DFT results

La6Al2O (Fm-3m, No. 225) / TM (remark: doubtful: it includes the strain energy of another functional's geometry) / energy of formation: -0.75 eV/atom
Ca3Ga4Pb2 (C2/m, No. 12) / PET-OMat-S (machine-learned potential) / energy of formation: -0.38 eV/atom
Mg3Hg3Se5Te (C2/m, No. 12) / HSE06 (remark: doubtful: it includes the strain energy of another functional's geometry) / energy of formation: -0.65 eV/atom
Rb4RuO4 (C2/m, No. 12) / HSE06 / energy of formation: -1.22 eV/atom
C16H4Cl4N4 (P-1, No. 2) / LDA (remark: doubtful: it includes the strain energy of another functional's geometry) / energy of formation: 0.07 eV/atom
GeSnS2Te2 (P-3m1) / rev-vdW-DF2 / energy of formation: -0.21 eV/atom
B7N2P5 (I-4m2, No. 119) / PET-OMat-S (machine-learned potential) / energy of formation: -0.29 eV/atom
CuAgAl2S3Te (Cm) / MACE-MPA-0+D3(BJ) (machine-learned potential) / energy of formation: -0.64 eV/atom
divanadium carbide (I4/mcm, No. 140) / r²SCAN / energy of formation: -0.41 eV/atom; vs lab value: V2C (β, hexagonal, P63/mmc): formation enthalpy = -147.4 kJ/mol, or -0.5092 eV/atom (298 K)
CdSn2Zn3O6 (P4mm) / HSE06 (remark: doubtful: it includes the strain energy of another functional's geometry) / energy of formation: -1.02 eV/atom
ZrTaAg8 (Cmmm) / LDA / energy of formation: 0.06 eV/atom
SrGeBr6 (R-3m, No. 166) / r²SCAN / energy of formation: -1.30 eV/atom